r2SCAN+rVV10 gives a neutral N atom on Si's site in clean Si(001)-2×1, strained by −3.0% in its plane (2.22 nm² cell) (remark: this method missed its lab check; includes a rearrangement of the surface; the dopant has lost some of that site's bonds) a segregation energy from the ninth to the second atomic layer, negative if favourable of -0.94 eV.
rev-vdW-DF2//r2SCAN+rVV10 predicts that a neutral Te atom on Si's site in clean strained Si(001)-(2×1), ε∥ = −1.5% (slab model with a 2.29 nm² lateral cell) (remark: r2SCAN+rVV10 missed its lab check; may include the trapping of the dopant's carrier) has a segregation energy from the ninth to the second atomic layer, negative if favourable of -1.22 eV and a segregation energy to the 3rd atomic layer from the 9th, between the dimer rows (negative = energetically favored) of -0.52 eV.
r2SCAN+rVV10 gives a neutral Sb atom on Si's site in clean Si(001)-2×1, strained by +3.0% in its plane (2.51 nm² cell) (remark: this method missed its lab check; a bare dimer is flat rather than buckled in some state; on this stretched face a flat dimer may be lower; the reference has a trapped carrier, so it depends on that one's depth) a segregation energy from the ninth to the second atomic layer, negative if favourable of -0.45 eV, a segregation energy to the 3rd atomic layer from the 9th, between the dimer rows (negative = energetically favored) of -0.35 eV, a ΔE_seg (L9 → L4, trough site between dimer rows), <0 favourable of -0.30 eV, a fourth-layer segregation energy under a dimer row, referenced to the ninth layer, negative if favourable of -0.30 eV and a layer-9-to-layer-6 segregation energy, negative values favour segregation of -0.13 eV.
HSE06-D3(BJ)//r2SCAN+rVV10 predicts that a neutral S atom on Si's site in H-covered Si(001)-2×1, strained by +1.5% in its plane (2.44 nm² cell) (remark: r2SCAN+rVV10 missed its lab check; includes a rearrangement of the surface; its electronic state is in doubt; may include the trapping of the dopant's carrier) has a segregation energy from the ninth to the second atomic layer, negative if favourable of -0.53 eV.
rev-vdW-DF2//r2SCAN+rVV10 predicts that a neutral Ga atom on Ge's site in clean Ge(001)-2×1 (1.28 nm² cell) (remark: r2SCAN+rVV10 missed its lab check) has a segregation energy from the ninth to the second atomic layer, negative if favourable of 0.04 eV.
RPBE//r2SCAN+rVV10 predicts that a neutral Bi atom on Si's site in clean As-terminated Si(001)-(2×1) (slab model with a 2.36 nm² lateral cell) (remark: r2SCAN+rVV10 missed its lab check) has a segregation energy from the ninth to the second atomic layer, negative if favourable of -0.78 eV, a segregation energy to the 3rd atomic layer from the 9th, between the dimer rows (negative = energetically favored) of -0.32 eV, a ΔE_seg (L9 → L4, trough site between dimer rows), <0 favourable of -0.25 eV, a fourth-layer segregation energy under a dimer row, referenced to the ninth layer, negative if favourable of 0.27 eV and a layer-9-to-layer-6 segregation energy, negative values favour segregation of -0.01 eV.
rev-vdW-DF2//r2SCAN+rVV10 predicts that a neutral Bi atom on Si's site in biaxially strained H-passivated Si(001)-2×1 (ε = −3.0%) (simulation box cross-sectional area: 2.22 nm2) (remark: r2SCAN+rVV10 missed its lab check; a state is metallic, and so sensitive to the k-mesh) has a segregation energy from the ninth atomic layer to the second atomic layer, negative if favorable of -0.19 eV, a surface segregation energy from the 9th to the 3rd atomic layer (between dimer rows), negative if favored of -0.07 eV, an E_seg (9th → 3rd atomic layer, beneath a dimer row), negative when favorable of 0.03 eV, a segregation energy L9 → L4 (between dimer rows), negative if segregation is favoured of -0.13 eV, a segregation energy, ninth to fourth atomic layer beneath a dimer row, negative values favorable of 0.17 eV and an E(layer 6) − E(layer 9), negative if favorable of 0 eV.